First-principles data

LDA gives H5NBr2 [Imm2] (at 4 GPa) (remark: without LO-TO splitting) a highest zone-center phonon of 3128 cm⁻¹.
MACE-MPA-0 (machine-learned potential) predicts that CaBePH [P3m1] (remark: without LO-TO splitting) has a highest zone-center phonon of 1372 cm⁻¹.
GGA-PBEsol gives CsCl-type NiMn (+1.6% axial strain in the [110] direction) (remark: without LO-TO splitting) a highest zone-center phonon of 262 cm⁻¹.
GGA-PBEsol gives A15 Ta3Au (-1% isotropic strain within the (001) plane) (remark: without LO-TO splitting) a highest zone-center phonon of 213 cm⁻¹.
r²SCAN gives MoAs2 [P-6m2] (remark: without LO-TO splitting) a highest zone-center phonon of 315 cm⁻¹.
MACE-MPA-0 (machine-learned potential) predicts that Ni6Ga4AlTl [I4/mmm] (remark: without LO-TO splitting) has a highest zone-center phonon of 241 cm⁻¹.
GFN1-xTB (tight binding) predicts that Pb4SSe2Te [R3m] (remark: without LO-TO splitting) has a highest zone-center phonon of 268 cm⁻¹.
optB88-vdW predicts that SnPbSeTe [Pmn21] (remark: without LO-TO splitting) has a highest zone-center phonon of 163 cm⁻¹.
LDA gives Bi2Se5 [C2/m] (remark: without LO-TO splitting) a highest zone-center phonon of 193 cm⁻¹.
MACE-MPA-0 (machine-learned potential) gives Zn2SiO4 (zinc orthosilicate) [I-42m] (remark: without LO-TO splitting) a highest zone-center phonon of 855 cm⁻¹.
r²SCAN predicts that NbMo2 [Cmcm] (at 2 GPa) (remark: without LO-TO splitting) has a highest zone-center phonon of 266 cm⁻¹.
MACE-MPA-0 (machine-learned potential) predicts that RbIBr2 (rubidium dibromoiodate) [P63/mmc] (remark: without LO-TO splitting) has a highest zone-center phonon of 223 cm⁻¹.
r²SCAN predicts that SrLaNi2N2 [P-4m2] (remark: without LO-TO splitting) has a highest zone-center phonon of 674 cm⁻¹.
LDA predicts that PbZn3Se2STe [Cm] (remark: without LO-TO splitting) has a highest zone-center phonon of 299 cm⁻¹.
MACE-MPA-0+D3(BJ) (machine-learned potential) predicts that In4Al4NAs7 [R3m] (under 2 GPa pressure) (remark: without LO-TO splitting) has a highest zone-center phonon of 691 cm⁻¹.
r²SCAN gives BaPtWO6 [P312] (remark: without LO-TO splitting) a highest zone-center phonon of 762 cm⁻¹.